Calculated properties

r2SCAN+U+rVV10 gives Rb₂CrI₆ (rubidium chromium iodide) (space group Fm3̄m) a calculated band gap of 0.00 eV.